Calculated properties

W adatom on free-standing 1L 1H-MoSe2 with a MoSe6 nanopore (one Mo and all six Se bonded to it absent), at the transition state for passing through / r2SCAN+rVV10 / atom-to-midplane distance of the sheet 0.44 Å / electrons lost by W according to Bader charge analysis 0.74 e / W magnetic moment (Hirshfeld) 0.01 μB / net magnetic moment (spin) 0 μB / shortest W–Se distance d_min 2.50 Å / shortest W–Mo distance d_min 2.70 Å
one nickel atom on free-standing graphene with a six-atom hole (one ring) whose 6 rim atoms are replaced by oxygen, where it lands / r2SCAN+rVV10 (remark: this method missed its lab check) / atom-to-midplane distance of the sheet 1.84 Å
one Al atom on unsupported 1H-MoS2 monolayer at 4% biaxial tensile strain with a closest pair of S vacancies split between the two faces, at the transition state for passing through / r2SCAN+rVV10 / atom-to-midplane distance of the sheet 0.00 Å / electrons lost by Al according to Bader charge analysis 1.30 e / Al magnetic moment (Hirshfeld) 0.07 μB / net magnetic moment (spin) 1 μB / shortest Al–Mo distance d_min 2.43 Å / ΔE_def(sheet) 2.12 eV
single Cr atom on freestanding 1T-PtSe2 monolayer with two Se vacancies at nearest sites on opposite faces, at the transition state for passing through / r2SCAN+rVV10 / atom-to-midplane distance of the sheet 1.45 Å / electrons lost by Cr according to Bader charge analysis 0.98 e / Cr magnetic moment (Hirshfeld) 3.99 μB / net magnetic moment (spin) 4 μB / shortest Cr–Pt distance d_min 2.44 Å / ΔE_def(sheet) 1.22 eV
W on free-standing pristine graphene under +4% biaxial strain (tensile), where it lands / r2SCAN+rVV10 (remark: this method missed its lab check) / atom-to-midplane distance of the sheet 2.25 Å
one Na atom on free-standing graphene with a four-atom hole (one C and its three neighbours) whose 6 rim atoms each carry one H, at the transition state for passing through / r2SCAN+rVV10 / atom-to-midplane distance of the sheet 0.07 Å / electrons lost by Na according to Bader charge analysis 0.88 e / Na magnetic moment (Hirshfeld) 0.01 μB / net magnetic moment (spin) 1 μB / shortest Na–H distance d_min 1.98 Å / shortest Na–C distance d_min 2.49 Å
one Br atom on freestanding N-doped porous graphene (one C₆ ring removed, N substituting for the 6 rim atoms), at the transition state for passing through / r2SCAN+rVV10 / distance to the membrane center plane 0.00 Å / atoms-in-molecules (Bader) charge of the bromine atom 0.18 e / magnetic moment in the PAW sphere of Br 0.88 μB / minimum guest-to-sheet bromine–nitrogen distance r_min 2.84 Å / maximum atomic displacement Δr_max within the membrane 0.03 Å
Co single atom on pristine 1T-phase TiS2 monolayer, free-standing, where it lands / r2SCAN+rVV10 (remark: this method missed its lab check) / atom-to-midplane distance of the sheet 1.92 Å
isolated W atom on suspended defect-free single-layer h-BN, strained 6% biaxially in tension, where it lands / r2SCAN+rVV10 (remark: this method missed its lab check) / atom-to-midplane distance of the sheet 2.47 Å
one Rh atom on free-standing monolayer 1H-MoS2 with a 21.8° tilt boundary of pentagons and heptagons, with S-S bonds, where it lands / r2SCAN+rVV10 (remark: this method missed its lab check) / atom-to-midplane distance of the sheet 1.29 Å
one In atom on free-standing graphene with a single C vacancy, at the transition state for passing through / r2SCAN+rVV10 / atom-to-midplane distance of the sheet 0.10 Å / electrons lost by In according to Bader charge analysis 1.32 e / In magnetic moment (Hirshfeld) 0.04 μB / net magnetic moment (spin) 1 μB / shortest In–C distance d_min 1.92 Å / ΔE_def(sheet) 3.93 eV
one W atom on a free-standing trigonal-prismatic (1H) WS2 monolayer with two adjacent S top-bottom pairs missing, where it lands / r2SCAN+rVV10 (remark: this method missed its lab check) / atom-to-midplane distance of the sheet 1.46 Å
Zn single atom on pristine 1T-phase ZrS2 monolayer, free-standing, where it lands / r2SCAN+rVV10 (remark: this method missed its lab check) / atom-to-midplane distance of the sheet 2.21 Å
lone gallium atom on a free-standing one-layer 1H-NbS2 membrane with one vacant S column (two S atoms missing), at the transition state for passing through / rev-vdW-DF2 / atom-to-midplane distance of the sheet 0.40 Å / electrons lost by Ga according to Bader charge analysis -0.14 e / Ga magnetic moment (Hirshfeld) 0.00 μB / net magnetic moment (spin) 0 μB / shortest Ga–Nb distance d_min 2.52 Å / ΔE_def(sheet) 1.91 eV
lone copper adatom on suspended monolayer 1H-MoSe2 with a molybdenum monovacancy, where it lands / r2SCAN+rVV10 (remark: this method missed its lab check) / atom-to-midplane distance of the sheet 0.23 Å
one Pd atom on free-standing graphene with a divacancy, at the transition state for passing through / r2SCAN+rVV10 / atom-to-midplane distance of the sheet 0.00 Å / electrons lost by Pd according to Bader charge analysis 0.56 e / Pd magnetic moment (Hirshfeld) 0.00 μB / net magnetic moment (spin) 0 μB / shortest Pd–C distance d_min 1.95 Å / ΔE_def(sheet) 3.36 eV